DFT results

cubic CoScTe (F-43m) by the relaxation of a second structure type (r²SCAN) => Eg(ZrBeSi-type) − Eg(original phase) at the DFT level -1.05 eV, change in volume ΔV/V0 upon adopting the ZrBeSi prototype structure 2.1 %
C1b MnCoSb by the relaxation of a second structure type (r²SCAN) => Eg(ZrBeSi-type) − Eg(original phase) at the DFT level 0.00 eV, change in volume ΔV/V0 upon adopting the ZrBeSi prototype structure -6.8 %
half-Heusler YNiBi (F-43m) by the relaxation of a second structure type (r²SCAN) => Eg(ZrBeSi-type) − Eg(original phase) at the DFT level -0.31 eV, change in volume ΔV/V0 upon adopting the ZrBeSi prototype structure -0.5 %